Simulation summary

r2SCAN+U run on Y2NiMnO6 in P21/c, at 600 K finished: κph = 3.8 W m⁻¹ K⁻¹, κ_lat without phonon-isotope scattering = 3.8 W m⁻¹ K⁻¹, lattice thermal conductivity including grain-boundary scattering (100 nm grains) = 3.0 W m⁻¹ K⁻¹, phonon thermal diffusivity = 1.1 mm²/s, volumetric heat capacity at constant volume = 3.55 MJ/(m³ K), mode-heat-capacity-weighted average anharmonic linewidth as a percentage of frequency = 3.6
r2SCAN+U run on tetragonal CrFeTeO₆ in #102, evaluated at temperature T = 600 K finished: κ_lat (a axis) = 10 W m⁻¹ K⁻¹, lattice thermal conductivity along [010] = 10 W m⁻¹ K⁻¹, LTC along the c-axis = 12 W m⁻¹ K⁻¹
r2SCAN+U run on ZnMnWO6 in P42nm, at 300 K finished: κ_lat (a axis) = 7.7 W m⁻¹ K⁻¹, lattice thermal conductivity along [010] = 7.7 W m⁻¹ K⁻¹, LTC along the c-axis = 6.2 W m⁻¹ K⁻¹
r2SCAN run on tetragonal PtRuZr₂Sb₂ in #122, evaluated at temperature T = 300 K finished: κ_lat (a axis) = 12 W m⁻¹ K⁻¹, lattice thermal conductivity along [010] = 12 W m⁻¹ K⁻¹, LTC along the c-axis = 10 W m⁻¹ K⁻¹